{"formula": "Hf3ZrO8", "sg": "I-42m", "xc": "PBE", "average electron effective mass [m_e]": 0.81}